Simulation summary

Calculations on cubic V6NiSn in Pm-3, #200 with r²SCAN yield a density of states within about 0.2 eV of the Fermi energy of 1.650 states/eV per atom.

With N12-SX, we obtain for trigonal InGeTe3 in P-31m, #162 ((0001)-plane biaxial strain: +1%, cell clamped out of plane) a theoretical direct gap Eg,dir of 1.270 eV.

Calculations on cubic Cd3SbI3 in Pm-3m, #221 with HSE06 yield a ΔEf of -0.39 eV/atom.

Calculations on Ge3AsO4F3 in R3 with r2SCAN+rVV10 yield a ΔEf of -1.68 eV/atom.

Calculations on tetragonal La2AsBi in P4/mmm, #123 with PBEsol yield an energy per atom referenced to the R-3m atomic arrangement of 55.30 meV/atom.

With PBEsol, we obtain for orthorhombic Cu2ZnGeTe4 in Ama2, #40 (+1.5% [010] uniaxial strain, lateral dimensions fixed) an E_strained − E_unstrained of 1.543 meV/atom and a uniaxial stress (tension positive) of 1.284 GPa.

Calculations on orthorhombic ZrCoSi3 in Cmmm, #65 with r2SCAN+rVV10 yield a density of states within about 0.2 eV of the Fermi energy of 0.292 states/eV per atom.

Calculations on HfGeSi2O8 in P3 with PBEsol yield a volume per atom of 18.7 A^3/atom.

Calculations on Ti4FeCu3 in P4/mmm with PBEsol yield a volume per atom of 13.6 A^3/atom.

Calculations on cubic ScTa3 in Fm-3m, #225 with HSE06 yield a ΔEf of 0.24 eV/atom.

Calculations on Mn2PtPdNi2 in P4/mmm (at 2 GPa) with PBEsol yield a volume per atom of 12.8 A^3/atom.

With PBEsol, we obtain for tetragonal Lu3Rh2Pt in P4/mmm, #123 a volume per atom of 18.5 A^3/atom.